Simulation summary

In-Ga-Zn oxide (amorphous, 5:1:3 metal atomic ratio), O atom (neighbours Zn at 1.84 Å (which has 3 O), Zn at 2.01 Å (5 O), In at 2.18 Å (6 O), In at 2.22 Å (6 O); 3.13 Å from the defect) at an O vacancy (charge +2; the missing O was bonded to 1 Ga and 2 Zn; nearest metals Zn at 2.4 Å, Zn at 2.5 Å, Ga at 2.7 Å, In at 2.9 Å and Ga at 3.4 Å) by r2SCAN (remark: such values missed their lab check; a learned potential made the glass; the sign means little, as η is near 1) -> ¹⁷O QCC (C_Q) 3.30 MHz, EFG tensor asymmetry 0.89
In-Ga-Zn oxide (amorphous, 1:2:1 metal atomic ratio), O atom (bonded to 1 In and 3 Ga at 1.92 to 2.26 Å), defect-free, melt-quenched sample 1 by LAK on r2SCAN geometries (remark: such values missed their lab check; a learned potential made the glass) -> ¹⁷O QCC (C_Q) 1.95 MHz
In-Ga-Zn oxide (amorphous, 3:1:2 metal atomic ratio), O atom (bonded to 2 In and 1 Ga at 1.88 to 2.17 Å), defect-free, melt-quenched sample 1 by HSE06 on r2SCAN geometries (remark: such values missed their lab check; a learned potential made the glass) -> ¹⁷O QCC (C_Q) 5.13 MHz
amorphous In-Ga-Zn oxide (In:Ga:Zn = 3:1:1), O atom (bonded to 1 In, 1 Ga and 1 Zn; 3.91 Å from the defect) at interstitial H (charge -1; as a hydroxyl; nearest metals In at 2.5 Å, Zn at 2.7 Å, In at 2.7 Å, In at 2.8 Å and In at 3.1 Å) by LAK on r2SCAN geometries (remark: such values missed their lab check; a learned potential made the glass; it may ionize in a larger cell; metals trap two of the electrons, and in HSE06 such forms are almost never as stable as charge +1; includes a lasting rearrangement of the glass) -> ¹⁷O QCC (C_Q) 3.96 MHz
amorphous ternary oxide containing indium and gallium in a mole ratio of 1 to 1, O atom (bonded to 1 In and 3 Ga at 1.89 to 2.18 Å), defect-free, melt-quenched sample 3 by HSE06 on r2SCAN geometries (remark: such values missed their lab check; a learned potential made the glass; the sign means little, as η is near 1) -> ¹⁷O QCC (C_Q) 2.85 MHz
amorphous InGaZnO4 of low density (4.75 g/cm³), O atom (bonded to 2 In, 1 Ga and 1 Zn; to 1 In, 1 Ga and 1 Zn without the defect; 3.83 Å from the defect) at interstitial H (charge +1; as a hydroxyl; nearest metals Ga at 2.5 Å, Ga at 2.7 Å, In at 2.8 Å, Ga at 3.3 Å and Ga at 3.9 Å) by LAK on r2SCAN geometries (remark: such values missed their lab check; a learned potential made the glass; includes a lasting rearrangement of the glass) -> ¹⁷O QCC (C_Q) -2.64 MHz
In-Ga-Zn oxide (amorphous, 5:1:6 metal atomic ratio), O atom (bonded to 1 In and 3 Zn; 2.62 Å from the defect) at interstitial H (charge -1; as a hydroxyl; nearest metals Zn at 2.4 Å, Zn at 2.5 Å, In at 2.6 Å, In at 2.6 Å and In at 3.1 Å) by HSE06 on r2SCAN geometries (remark: such values missed their lab check; a learned potential made the glass; it may ionize in a larger cell; metals trap two of the electrons, and in HSE06 such forms are almost never as stable as charge +1; includes a lasting rearrangement of the glass) -> ¹⁷O QCC (C_Q) -1.56 MHz
amorphous ternary oxide containing indium and zinc in a mole ratio of 2 to 1, O atom (bonded to 3 In; 3.10 Å from the defect) at interstitial H (charge -1; as H on metal; nearest metals In at 1.9 Å, In at 2.1 Å, In at 3.6 Å, In at 3.7 Å and In at 3.8 Å) by LAK on r2SCAN geometries (remark: such values missed their lab check; a learned potential made the glass; usually not the lowest form at this charge) -> ¹⁷O QCC (C_Q) 3.51 MHz
amorphous ternary oxide containing indium and gallium in a mole ratio of 1 to 5, O atom (bonded to 1 In and 2 Ga; 3.90 Å from the defect) at interstitial H (charge -1; as a hydroxyl; nearest metals Ga at 2.5 Å, In at 2.6 Å, Ga at 2.7 Å, Ga at 3.0 Å and Ga at 3.1 Å) by r2SCAN (remark: such values missed their lab check; a learned potential made the glass; metals trap two of the electrons, and in HSE06 such forms are almost never as stable as charge +1) -> ¹⁷O QCC (C_Q) 5.41 MHz, EFG tensor asymmetry 0.22
amorphous Ga2O3, O atom (bonded to 3 Ga; 3.09 Å from the defect) at an O vacancy holding one H (charge -1; as H on metal; the missing O was bonded to 3 Ga; nearest metals Ga at 1.1 Å, Ga at 1.6 Å, Ga at 2.5 Å, Ga at 3.1 Å and Ga at 3.4 Å) by HSE06 on r2SCAN geometries (remark: such values missed their lab check; a learned potential made the glass; metals trap two of the electrons, and in HSE06 such forms are almost never as stable as charge +1) -> ¹⁷O QCC (C_Q) 5.90 MHz
In-Ga-Zn oxide (amorphous, 2:2:1 metal atomic ratio), O atom (bonded to 1 In, 2 Ga and 1 Zn at 1.87 to 2.24 Å), defect-free, melt-quenched sample 3 by r2SCAN with semicore states (remark: such values missed their lab check; a learned potential made the glass) -> ¹⁷O QCC (C_Q) 3.46 MHz
amorphous In-Zn oxide (In:Zn = 1:5), O atom (bonded to 4 Zn at 1.95 to 2.03 Å), defect-free, quenched sample 1 by r2SCAN with semicore states (remark: such values missed their lab check; a learned potential made the glass) -> ¹⁷O QCC (C_Q) -2.12 MHz
In-Ga-Zn oxide (amorphous, 3:2:1 metal atomic ratio), O atom (bonded to 2 In and 1 Zn; 3.25 Å from the defect) at an O vacancy (charge 0; the missing O was bonded to 2 In and 2 Ga; nearest metals In at 2.1 Å, In at 2.1 Å, Ga at 2.1 Å, Ga at 2.4 Å and In at 3.5 Å) by HSE06 on r2SCAN geometries (remark: such values missed their lab check; a learned potential made the glass) -> ¹⁷O QCC (C_Q) 4.46 MHz
In-Ga-Zn oxide (amorphous, 4:2:3 metal atomic ratio), O atom (bonded to 2 In and 1 Ga; 3.51 Å from the defect) at interstitial H (charge +1; as a hydroxyl; nearest metals Zn at 2.3 Å, In at 2.4 Å, Ga at 2.5 Å, Zn at 2.7 Å and In at 3.0 Å) by LAK on r2SCAN geometries (remark: such values missed their lab check; a learned potential made the glass; includes a lasting rearrangement of the glass) -> ¹⁷O QCC (C_Q) 4.21 MHz
In-Ga-Zn oxide (amorphous, 1:4:1 metal atomic ratio), O atom (bonded to 2 Ga and 2 Zn; 3.36 Å from the defect) at interstitial H (charge -1; as H on metal; nearest metals In at 1.9 Å, In at 2.0 Å, Zn at 2.8 Å, In at 2.9 Å and Ga at 3.2 Å) by HSE06 on r2SCAN geometries (remark: such values missed their lab check; a learned potential made the glass; usually not the lowest form at this charge) -> ¹⁷O QCC (C_Q) -2.29 MHz
In-Ga-Zn oxide (amorphous, 10:1:1 metal atomic ratio), O atom (bonded to 3 In; 3.24 Å from the defect) at interstitial H (charge -1; as H on metal; nearest metals Zn at 1.8 Å, In at 2.0 Å, In at 2.1 Å, Zn at 3.2 Å and In at 3.3 Å) by LAK on r2SCAN geometries (remark: such values missed their lab check; a learned potential made the glass; usually not the lowest form at this charge) -> ¹⁷O QCC (C_Q) 5.30 MHz